Compound, System, Functional, Remark, Result
a-InGaZnO4 at a low density of 5.53 g/cm³, "O atom (bonded to 2 Ga and 1 Zn at 1.84 to 1.93 Å), quenched, defect-free, sample ID 3", r2SCAN meta-GGA, such values missed their lab check; a learned potential made the glass, quadrupole coupling C_Q of ¹⁷O 6.09 MHz; field-gradient asymmetry η 0.67
β-silicon nitride, "pair made of a nitrogen vacancy and a titanium-on-silicon substitution, charge -2, spin 1/2, on the N site with 3 Si at a mean 1.74 Å, about Cs symmetry, nucleus: Si with 4 N at 1.67 to 1.75 Å, 2.99 Å from the atom with the most spin, mean of 2 alike", PBEsol on HSE06 geometries, the isotropic part lacks core polarization, isotropic ²⁹Si hyperfine coupling a -13.4 MHz; axial ²⁹Si hyperfine coupling b (A∥ = a + 2b) -0.69 MHz
"native copper oxide, modeled as Cu2O(100) with 5.6 bridging OH groups per nm², versus amorphous SiO2 with 4.1 OH groups per nm²", "initial uptake of dichlorobis(cyclopentadienyl)hafnium with no inhibitor, under 10 Pa of precursor", transition-state theory on rev-vdW-DF2//r2SCAN+rVV10 (no better than guessing on published processes), "this method missed its lab check on sticking probabilities; first steps on ideal surfaces, not a film's selectivity; one patch of a glass that a learned potential made; the limits are for a further step that takes 1 s or no time; the reference surface relaxed to a lower form; the slab has a lower form; this approach missed its lab check on selectivity; uptake on SiO2 may be too low", lower limit of log10 of the uptake rate on oxidised Cu over that on SiO2 (150 °C) 2.3; lower limit of log10 of the uptake rate on oxidised Cu over that on SiO2 (250 °C) 2.1; lower limit of log10 of the uptake rate on oxidised Cu over that on SiO2 (350 °C) 2.0; upper limit of log10 of the uptake rate on oxidised Cu over that on SiO2 (150 °C) 3.8; upper limit of log10 of the uptake rate on oxidised Cu over that on SiO2 (250 °C) 4.1; upper limit of log10 of the uptake rate on oxidised Cu over that on SiO2 (350 °C) 3.8
GeF2Cl⁺ formation from gas-phase GeHF2Cl (e⁻ + GeHF2Cl → GeF2Cl⁺ + H + 2e⁻), -, B2GP-PLYP-D3(BJ)//ωB97X-D3(BJ), not checked against measurements, thermochemical threshold energy at 0 K 12.84 eV
beta-silicon carbide, "lead-on-silicon substitution, electrically neutral", r2SCAN + T-matrix and Boltzmann transport, this method missed its lab check, lattice thermal conductivity at 300 K (1e17 defects/cm³) 499 W/(m K); lattice thermal conductivity at 300 K (1e18 defects/cm³) 470 W/(m K); lattice thermal conductivity at 300 K (1e19 defects/cm³) 368 W/(m K); lattice thermal conductivity at 300 K (1e20 defects/cm³) 174 W/(m K)
interstitial H in amorphous In-Ga-Zn oxide (In:Ga:Zn = 2:1:1), 171-atom sample no. 4, DD-PBE0 + transition-state theory with r2SCAN prefactors, "a learned potential made the glass; the activation energy is too high, to judge by measurements", "log10 of the defect's diffusivity in cm²/s (charge +1, at 100 °C) -16.3; log10 of the defect's diffusivity in cm²/s (charge +1, at 200 °C) -13.5; log10 of the defect's diffusivity in cm²/s (charge +1, at 300 °C) -11.7; log10 of the defect's diffusivity in cm²/s (charge +1, at 400 °C) -10.3"
amorphous Al2O3 on amorphous In3GaZn2O8, Zn atom (bonded to 3 O at 1.86 to 2.05 Å; 2.5 Å from the defect's centre; 1.9 Å into the amorphous In3GaZn2O8 from the interface) at an O vacancy with added F (charge +1; 2.6 Å into the amorphous In3GaZn2O8 from the interface) in a stack, HSE06 hybrid DFT, one small model of the interface, intrinsic-atomic-orbital (IAO) charge of Zn (ground state) 1.50 e
"I_Al in NiAl(100) (Al termination, depth 2.9 Å)", -, rev-vdW-DF2, this method missed its lab check on pure metals, "segregation energy (from the like site 5.7 Å deep, negative if this site is favored) -0.30 eV"
gaseous bis(benzene)molybdenum (Mo(C6H6)2), "Mo atom (bonded to 12 C), isolated, in vacuum", HSE06 ΔSCF on r2SCAN+rVV10 geometries, "its lab check passed, but lacked some of these elements; less sure for a transition metal in a compound", core-level Mo 3d5/2 binding-energy shift (relative to Mo bonded to 6 C in gaseous hexacarbonylmolybdenum) -2.33 eV
vacuum-separated ZrO2 (110) slab containing 8 cation layers and constructed from the monoclinic structure (space group P21/c), "exchange of one O for 2 F on both faces, 2 per face per 39 Å² cell", r2SCAN+rVV10, not checked against measurements, "spacing between cation layers 1 and 2 (counted from the surface, mean of both faces) 1.579 Å; spacing between cation layers 2 and 3 (counted from the surface, mean of both faces) 2.072 Å; spacing between cation layers 3 and 4 (counted from the surface, mean of both faces) 1.552 Å; spacing between cation layers 4 and 5 (counted from the surface, mean of both faces) 2.096 Å"
the aqueous cleavage of the Si-Ge bond of SiH3-GeH3 (a cluster model of SiGe) by F⁻, "3 further explicit waters, etchant at 1 mol/L, associative path", LC-ωPBE-D3(BJ)/SMD//B3LYP-D4, this method missed its lab check; the change with temperature is unreliable; ωB97M-V's barriers for Ge and SiGe are far above those from measured etch rates, "log10 of the Eyring rate per bond in s⁻¹ (80 °C, 1 mol/L of etchant) -1.8"
IrCl adsorbed on the Ir(111) surface precovered with 9.7 × 10^14 O atoms/cm², periodic surface cell of 1.03 square nanometres, optB88-vdW//rev-vdW-DF2, "the same calculation in rev-vdW-DF2 missed its lab check on clean surfaces; the layer rearranges into a higher form than its reference, and a lower one may exist; the search may have missed a lower arrangement of the layer", "formation energy (against Ir(s), HCl(g) and H2(g)) 0.09 eV; change in adsorption energy from the clean surface (positive if weaker) 0.18 eV"
the reaction CH2NH2* → CH2* + NH2* on Co(0001), -, rev-vdW-DF2, -, C-N distance in the transition state (breaking bond) 1.97 Å; magnitude of the transition state's imaginary frequency (rigid slab) 476 cm-1; net Bader charge on the adsorbate in the transition state -0.49 e; zero-point correction to the forward barrier -0.11 eV
an isolated pair of neutral Al and Ar atoms, "lowest electronic state found, relative to the separate atoms", scalar-relativistic LDA, not checked against measurements, interaction energy (0.4 Å apart) 1125.3 eV; interaction energy (0.45 Å apart) 820.2 eV; interaction energy (0.5 Å apart) 606.0 eV; interaction energy (0.6 Å apart) 352.3 eV; interaction energy (0.7 Å apart) 221.6 eV; interaction energy (0.8 Å apart) 148.8 eV
splitting of chemisorbed CH3CH into adsorbed CH2CH and a hydrogen adatom on Si-terminated NiSi2(111), -, optB88-vdW//rev-vdW-DF2, not checked against measurements, reaction energy (each species adsorbed separately) -0.10 eV
the gas-phase dissociative ionization e⁻ + SnH3(NHtBu) → SnH2(NHtBu)⁺ + H + 2 e⁻, -, PBE0-D3(BJ)//ωB97X-D3(BJ), not checked against measurements, thermochemical threshold energy at 0 K 9.45 eV